Q: What does r²SCAN-D4//ωB97X-D3(BJ) give for the gas-phase reaction SiH2F2 + H2 → SiH3F + HF?
A: The reaction enthalpy at 298 K is 147.1 kJ/mol.

Task: estimate the r²SCAN-D4//ωB97X-D3(BJ) result for the gas-phase protolysis SiH(N(CH3)2)3 + HBr → SiBr(N(CH3)2)3 + H2.
Answer: reaction enthalpy at 298 K -106.8 kJ/mol

Q: What does PBE0-D3(BJ)//ωB97X-D3(BJ) give for gas-phase oxidative addition of HCl at Rh(hfac)(CO) to form RhH(hfac)Cl(CO) (hfac: hexafluoroacetylacetonate) (remark: the same calculation in ωB97M-V missed its lab check on transition metals' reaction enthalpies)?
A: The reaction enthalpy at 298 K is -112.2 kJ/mol.

Q: What does ωB97M-V//ωB97X-D3(BJ) give for the gas-phase protolysis W((CH3)3CN)2(N(CH3)2)2 + CH3OH → W((CH3)3CN)2(N(CH3)2)(CH3O) + HN(CH3)2 (remark: this method missed its lab check on transition metals' reaction enthalpies)?
A: The reaction enthalpy at 298 K is -25.9 kJ/mol, the Gibbs energy of reaction at 100 °C and 1 bar is -29.9 kJ/mol, the Gibbs energy of reaction at 200 °C and 1 bar is -30.8 kJ/mol, the Gibbs energy of reaction at 300 °C and 1 bar is -31.8 kJ/mol and the Gibbs energy of reaction at 400 °C and 1 bar is -32.7 kJ/mol.

Task: estimate the PW6B95-D3(BJ)//ωB97X-D3(BJ) result for the gas-phase oxidative addition Ir(hfac)(CO) + N2H4 → Ir(hfac)(NH2)2(CO) (hfac: hexafluoroacetylacetonate) (remark: the same calculation in ωB97M-V missed its lab check on transition metals' reaction enthalpies).
Answer: reaction enthalpy at 298 K -217.6 kJ/mol

Task: estimate the PBE0-D3(BJ) result for the gas-phase reaction CHCCHCCO → CHCCHC + CO (remark: not checked against measurements; a species has a lower, rearranged form).
Answer: reaction enthalpy at 298 K 416.4 kJ/mol and reaction entropy at 298 K and 1 bar 163 J/(mol K)

Q: What does CCSD(T)//PBE0-D3(BJ) give for the gas-phase reaction PtF4 → PtF3 + F (remark: not checked against measurements; the program warned about an electronic state; spin-orbit coupling is treated only roughly)?
A: The reaction enthalpy at 298 K is 269.8 kJ/mol.

Q: What does PBE0-D3(BJ)//ωB97X-D3(BJ) give for the gas-phase protolysis TaH3Cp2 + N2H4 → TaH2(NH2NH)Cp2 + H2 (remark: the same calculation in ωB97M-V missed its lab check on transition metals' reaction enthalpies)?
A: The reaction enthalpy at 298 K is 20.6 kJ/mol.